Simulation summary

monoclinic Cu10InSn intermetallic (C2/m), -2.4% biaxial strain in the (010) plane, other dimensions held by r2SCAN+SOC (remark: doubtful) => density of states within about 0.4 eV of the Fermi level 0.261 states/eV per atom